Computed values

[r2SCAN+D4] Al6PAs5 (space group C222) (remark: doubtful: it includes the strain energy of another functional's geometry): E_f = -0.63 eV atom⁻¹
[DFT (LDA)] ZnCd4SeTe4 (space group Imm2) (remark: doubtful: it includes the strain energy of another functional's geometry): E_f = -0.37 eV atom⁻¹
[DFT (LDA)] PoCl (space group C2/m) (remark: doubtful: it relaxed to a cell whose proportions differ from the given one's by over 8%): E_f = -0.54 eV atom⁻¹
[PET-MAD-S 1.6 (machine-learned potential)] BGa3P3Sb (space group P3m1): E_f = -0.14 eV atom⁻¹
[hybrid DFT (HSE06)] BeMg3TeS3 (space group R3m): E_f = -1.23 eV atom⁻¹
[hybrid DFT (HSE06)] Pt3Pd (space group I4/mmm): E_f = -0.02 eV atom⁻¹
[DFT (r2SCAN)] AsSeO (space group I4/mmm): E_f = -0.28 eV atom⁻¹
[DFT (r2SCAN)] Mg2HgZn3Se6 (space group P3m1): E_f = -0.93 eV atom⁻¹